Crystal & Symmetry & Case & Method & Remark & Result \\
\hline
GaAlSb2 & #6 & +1.6% strain applied along the [010] axis & CHGNet 0.3.0 (machine-learned potential) & - & total energy per atom referenced to zero strain 0.282 meV atom⁻¹; uniaxial stress σ (positive in tension) 0.187 GPa \\
W5MoN6 & #25 & [010]–[001] shear strain: +0.75% & PET-OMAD-S (machine-learned potential) & - & total energy per atom referenced to zero strain 0.237 meV atom⁻¹; shear stress 0.780 GPa \\
Na4Ag4SeSTe2 & #107 & under biaxial strain of +2.4% in the (001) plane & PBEsol & - & total energy per atom referenced to zero strain 3.824 meV atom⁻¹; avg. in-plane stress (+ = tension) 1.161 GPa \\
TaZrSi2 & R-3m & +2% biaxial strain in the (0001) plane & WC & doubtful: it includes the strain energy of another functional's geometry & total energy per atom referenced to zero strain 4.230 meV atom⁻¹ \\
Ga2NP & #156 & under biaxial strain of -0.5% in the (0001) plane & MACE-MPA-0 (machine-learned potential) & - & total energy per atom referenced to zero strain 0.322 meV atom⁻¹; avg. in-plane stress (+ = tension) -0.642 GPa \\
Mo2SeTe3 & #44 & under biaxial strain of +1% in the (010) plane & rev-vdW-DF2 & - & total energy per atom referenced to zero strain 2.322 meV atom⁻¹; avg. in-plane stress (+ = tension) 1.552 GPa \\
Bi2O2Se & #139 & +3% strain applied along the [001] axis & PBE+D3(BJ) & - & total energy per atom referenced to zero strain 5.455 meV atom⁻¹; uniaxial stress σ (positive in tension) 3.072 GPa \\
TaNbB2 & #38 & [100] axis strained by +3%, remaining dimensions unchanged & PET-MAD-S 1.6 (machine-learned potential) & - & total energy per atom referenced to zero strain 14.53 meV atom⁻¹; uniaxial stress σ (positive in tension) 13.29 GPa \\
Ba2Hf2P3Cl3 & #187 & under biaxial strain of -3% in the (0001) plane & PET-OMAD-S (machine-learned potential) & - & total energy per atom referenced to zero strain 9.584 meV atom⁻¹; avg. in-plane stress (+ = tension) -2.357 GPa \\
WSi3C4 & P3m1 & +2.25% biaxial strain in the (0001) plane & SevenNet-0 (machine-learned potential) & - & total energy per atom referenced to zero strain 10.80 meV atom⁻¹; avg. in-plane stress (+ = tension) 6.652 GPa \\
ZnTe & #216 & under biaxial strain of -0.5% in the (001) plane & bond-order (force field) & - & total energy per atom referenced to zero strain 0.302 meV atom⁻¹; avg. in-plane stress (+ = tension) -0.350 GPa \\
SiGe2N4 & #122 & under biaxial strain of -0.5% in the (001) plane & WC & - & total energy per atom referenced to zero strain 0.409 meV atom⁻¹; avg. in-plane stress (+ = tension) -1.201 GPa \\
cubic Laves phase NbCr2 & - & (111) biaxial strain, ε_∥ = +2%, ε_⊥ = 0 & PET-OMat-S (machine-learned potential) & - & total energy per atom referenced to zero strain 15.70 meV atom⁻¹; avg. in-plane stress (+ = tension) 8.805 GPa \\
WTiO4 & #65 & [001] axis strained by +2.25%, remaining dimensions unchanged & PET-OMAD-S (machine-learned potential) & - & total energy per atom referenced to zero strain 6.460 meV atom⁻¹; uniaxial stress σ (positive in tension) 8.311 GPa \\
RbKCl2 & #123 & +1.5% strain applied along the [100] axis & r2SCAN & - & total energy per atom referenced to zero strain 0.418 meV atom⁻¹; uniaxial stress σ (positive in tension) 0.264 GPa \\
Sb2Se3 & - & 2D sheet, in-plane ε_xx = ε_yy = -1% & PBE & - & total energy per atom referenced to zero strain 0.813 meV atom⁻¹; average in-plane stress (tensile positive) -0.282 N/m \\
NbZr2O6 & Immm & -0.8% biaxial strain in the (001) plane & PET-MAD-S 1.6 (machine-learned potential) & - & total energy per atom referenced to zero strain 2.052 meV atom⁻¹; avg. in-plane stress (+ = tension) -3.929 GPa \\
cubic LaAlO3 & Pm-3m & +2.25% biaxial strain in the (001) plane & LDA & - & total energy per atom referenced to zero strain 13.08 meV atom⁻¹; avg. in-plane stress (+ = tension) 8.702 GPa \\
BaCdPF & P4/nmm & +4.5% biaxial strain in the (001) plane, other dimensions held & MACE-MPA-0 (machine-learned potential) & - & total energy per atom referenced to zero strain 27.54 meV atom⁻¹; avg. in-plane stress (+ = tension) 3.831 GPa \\
InGaS3 & R3c & +3% biaxial strain in the (0001) plane, other dimensions held & PBEsol & - & total energy per atom referenced to zero strain 22.04 meV atom⁻¹; avg. in-plane stress (+ = tension) 5.452 GPa \\
SnSi3Ge4 & #38 & under biaxial strain of -2.4% in the (010) plane & PBE & - & total energy per atom referenced to zero strain 12.86 meV atom⁻¹; avg. in-plane stress (+ = tension) -3.624 GPa \\
TaNbP2 & #5 & (010) biaxial strain, ε_∥ = +1%, ε_⊥ = 0 & PBE & - & total energy per atom referenced to zero strain 4.609 meV atom⁻¹; avg. in-plane stress (+ = tension) 4.770 GPa \\
In4Al2As3Sb3 & P3m1 & +1.6% uniaxial strain along [11-20], other dimensions held & PBEsol & - & total energy per atom referenced to zero strain 1.984 meV atom⁻¹; uniaxial stress σ (positive in tension) 1.377 GPa \\
1T-SnS2 & - & under biaxial strain of -0.5% in the (0001) plane & PBE+D3(BJ) & - & total energy per atom referenced to zero strain 0.574 meV atom⁻¹; avg. in-plane stress (+ = tension) -0.739 GPa \\